DFT-LDA predicts that Li2ClF (#123) has a mean atomic volume of 12.1 Å3/atom.

BLYP+D3 gives AlKTe2 (#140) (+1% (001) biaxial strain) a mean atomic volume of 34.3 Å3/atom.